{"compound": "B32 AlLi", "method": "MS2", "electronic DOS in a window of about ±0.2 eV centered on the Fermi energy [states/eV per atom]": 0.097}
{"compound": "β-tin Si", "method": "SCC-DFTB (tight binding)", "electronic DOS in a window of about ±0.2 eV centered on the Fermi energy [states/eV per atom]": 0.405, "mean magnitude of the group velocity on the Fermi surface [10⁵ m/s]": 10.79}
{"compound": "ZrSeTe", "system": "two-dimensional (2D) nanosheet, on the lattice of TiSeTe", "method": "PBE+SOC", "electronic DOS in a window of about ±0.2 eV centered on the Fermi energy [states/eV per atom]": 0.397}
{"compound": "WCrN2", "space_group": "P-3m1, #164", "system": "-2% uniaxial strain along [0001]", "method": "revTPSS", "remark": "doubtful", "electronic DOS in a window of about ±0.2 eV centered on the Fermi energy [states/eV per atom]": 0.639, "mean magnitude of the group velocity on the Fermi surface [10⁵ m/s]": 4.475}
{"compound": "Ag", "method": "DFT (r2SCAN)", "electronic DOS in a window of about ±0.2 eV centered on the Fermi energy [states/eV per atom]": 0.258, "mean magnitude of the group velocity on the Fermi surface [10⁵ m/s]": 14.68, "polarization-averaged intraband plasma energy [eV]": 9.324, "orientation-averaged ρλ product [10⁻¹⁶ Ω m²]": 8.509, "experimental value": "plasma energy 9.02 eV (Drude fit to optical data)"}
{"compound": "Al5PtW2", "space_group": "P4/mmm, #123", "system": "on the lattice of W2NiAl5", "method": "DFT-PBE", "electronic DOS in a window of about ±0.2 eV centered on the Fermi energy [states/eV per atom]": 0.476}
{"compound": "Al2Ga", "space_group": "P-3m1, #164", "method": "SCAN", "electronic DOS in a window of about ±0.2 eV centered on the Fermi energy [states/eV per atom]": 0.373, "mean magnitude of the group velocity on the Fermi surface [10⁵ m/s]": 14.98}
{"compound": "Nb4CN2", "space_group": "I4/mmm, #139", "system": "+0.75% biaxial strain in the (001) plane", "method": "DFT-PBEsol", "electronic DOS in a window of about ±0.2 eV centered on the Fermi energy [states/eV per atom]": 0.475}